CaZn2SeO6 (R3) was studied in PBEsol, where its electron band mass equals 0.33 m₀.
Within evGW0@PBEsol, Ba2CaSeO6 (Fm-3m) is found to have a theoretical energy band gap of 5.11 eV.
Within PBEsol, TiRuNiAl (F-43m) is found to have a resistivity ρ at 300 K of 20.1 μΩ·cm.
Within r2SCAN, Li4CdN2 (R-3m) is found to have an average volume per atom of 11.0 Å^3/atom.
Zn4SSe2Te (I-4) was studied in TPSSh, where its theoretical energy band gap equals 2.16 eV.
Within r2SCAN, ordered Ba0.5Ca0.5Au (P4/mmm) is found to have an E_form of -0.77 eV/atom.
Within r2SCAN-L, Sn2Bi2STe4 (P-3m1) (remark: doubtful: it includes the strain energy of another functional's geometry) is found to have an E_form of -0.30 eV/atom.
CsRbK2Au2Sb2 (Pm) ((001) in-plane biaxial strain of -1.5%) was studied in AM05, where its theoretical lowest direct bandgap equals 1.019 eV.
La2Pb2S3OCl2 (Pm) was studied in HSE06, where its theoretical energy band gap equals 2.29 eV.
La2Pt2SbAs (C2/m) was studied in r2SCAN, where its average volume per atom equals 24.0 Å^3/atom.
Within r2SCAN0, MgCu2GeTe3Se (Cm) (on the lattice of MgCu2SiTe3Se) is found to have a theoretical energy band gap of 1.93 eV.
ScNi2Si2 (I4/mmm) was studied in r2SCAN, where its lowest optical phonon frequency at Γ (imaginary shown as negative) equals 173.7 1/cm.
Within DD-r2SCANH, aluminum oxide (Al2O3) (R3m) is found to have a theoretical energy band gap of 8.00 eV. Measurements on Al2O3 (phase not stated) find a band gap of 8.7 eV (approximate value).
ordered Sn0.5Ge0.25Si0.25 (Cm) was studied in PBEsol, where its unit cell dimension a equals 5.996 Å, its lattice parameter b equals 5.503 Å, its unit-cell parameter c equals 5.992 Å, its volumetric mass density equals 6.402 g/cc, its average nearest-neighbor distance ⟨dNN⟩ equals 2.642 Å and its angle between the a and c axes of the conventional cell equals 117.5 deg.
Ba4GeS5 (I4) was studied in PET-MAD-S 1.6 (machine-learned potential) (remark: without LO-TO splitting), where its highest optical phonon frequency at Γ equals 269 1/cm.
D022 VPd3 (I4/mmm) (-1% biaxial strain in the (001) plane) was studied in LDA (VWN), where its density of electronic states g(E) within roughly 0.2 eV on either side of the Fermi level equals 0.904 states/eV per atom, its average vF equals 2.805 10⁵ m/s and its largest local magnetic moment (spin contribution) equals 0.000 Bohr magnetons.
Nb5Ti (C2/m) was studied in HSE06, where its density of electronic states g(E) within roughly 0.2 eV on either side of the Fermi level equals 1.127 states/eV per atom.
RhPtAl2 (Fm-3m) was studied in r2SCAN, where its average volume per atom equals 13.8 Å^3/atom.
HfZr3Nb4N4 (I4mm) was studied in r2SCAN+SOC, where its average volume per atom equals 14.4 Å^3/atom.
gallium(III) phosphide (GaP) (I4mm) was studied in HSE06, where its density of electronic states g(E) within roughly 0.2 eV on either side of the Fermi level equals 0.300 states/eV per atom and its average vF equals 9.293 10⁵ m/s.
Within r2SCAN, TiNbGe2Si2 (F222) is found to have a unit cell dimension a of 4.911 Å, a lattice parameter b of 8.517 Å, a unit-cell parameter c of 8.688 Å, a volumetric mass density of 6.255 g/cc and an average nearest-neighbor distance ⟨dNN⟩ of 2.577 Å.
CaCd2ZnTe4 (R3m) was studied in PBEsol, where its electron band mass equals 0.10 m₀.
Within PBEsol, KNbTe2 (P-6m2) is found to have an E_form of -0.65 eV/atom.
SrIrPdGa2 (I-4m2) was studied in PET-OMAD-S (machine-learned potential), where its average volume per atom equals 19.0 Å^3/atom.
Within LDA, GaSCl (P21/m) is found to have a theoretical lowest direct bandgap of 2.807 eV.
B2PAs (P-4m2) was studied in GFN1-xTB (tight binding) (remark: without LO-TO splitting), where its highest optical phonon frequency at Γ equals 743 1/cm.
MnRuRhGe (F-43m) was studied in MACE-MPA-0 (machine-learned potential) (remark: without LO-TO splitting), where its highest optical phonon frequency at Γ equals 232 1/cm.
NiCoO2 (R-3m) was studied in r2SCAN (remark: doubtful: a missing or small moment may come from starting with too little spin, or none), where its lowest optical phonon frequency at Γ (imaginary shown as negative) equals 195.8 1/cm.
Within MACE-MPA-0 (machine-learned potential), CaFeMnP2 (I-4m2) (remark: doubtful: it relaxed to a cell whose proportions differ from the given one's by over 8%) is found to have a GH of 73.96 GPa, an E_VRH of 176.7 GPa, a C11 of 208.8 GPa, a C12 of 53.90 GPa, a C13 of 59.97 GPa and a C33 of 124.5 GPa.
Within r2SCAN+D3(BJ)-ATM, Mg2TeO5 (Cmcm) is found to have an average volume per atom of 12.1 Å^3/atom.
W2ZnSi3 (P4mm) was studied in PBEsol, where its resistivity ρ at 300 K equals 89.4 μΩ·cm.
Within PBEsol, ZnAlPSe (R3m) is found to have a Debye temperature (elastic) of 369.1 K.